[DFT-PBEsol] WN(10-10) surface [#186], t_film = 5.0 Å (remark: doubtful): density of states within about 0.4 eV of the Fermi energy = 0.805 states/eV per atom
[DFT-PBE] Ti4CN3 [#65], neutral vacant nitrogen site (site 1 of 2), 32-site supercell: density of states within about 0.4 eV of the Fermi energy = 0.368 states/eV per atom
[DFT-PBE] FePt2Ag [C2/m]: density of states within about 0.4 eV of the Fermi energy = 0.797 states/eV per atom, spin polarisation in the vicinity of the Fermi level = -55.86 %, maximum local spin moment = 3.248 μ_B
[DFT-PBEsol] Zr10Al6O [P-31m], neutral Al-on-Zr antisite (site 3 of 3), 34-atom cell: density of states within about 0.4 eV of the Fermi energy = 0.822 states/eV per atom
[optB88-vdW] MgPtO2 [#166], neutral vacant platinum site, 28-site supercell: density of states within about 0.4 eV of the Fermi energy = 0.820 states/eV per atom
[DFT-PBEsol] Ti3C2Ge [P63/mmc], Zr substituting for Ti (3-fold site), 16.7% Zr: density of states within about 0.4 eV of the Fermi energy = 0.299 states/eV per atom
[DFT-r2SCAN] ordered NiSe0.5S0.5 [#156], phosphorus at the sulfur position, 1/9 substitution: density of states within about 0.4 eV of the Fermi energy = 0.641 states/eV per atom
[LAK] B20 NiSi [#198], germanium at the silicon position, x_Ge = 25%: density of states within about 0.4 eV of the Fermi energy = 0.362 states/eV per atom
[DFT-r2SCAN] TbYGa4 [#191] (remark: doubtful): density of states within about 0.4 eV of the Fermi energy = 0.734 states/eV per atom, spin polarisation in the vicinity of the Fermi level = -49.00 %
[DFT-PBEsol] PdCoSi4 [#123]: density of states within about 0.4 eV of the Fermi energy = 0.226 states/eV per atom
[DFT (LDA)] Ga4N3As [#156]: density of states within about 0.4 eV of the Fermi energy = 0.133 states/eV per atom
[DFT-r2SCAN] Ag3Au3Sn2 [#187], indium at the tin position (site 2 of 2), 1/6 substitution (remark: doubtful): density of states within about 0.4 eV of the Fermi energy = 0.260 states/eV per atom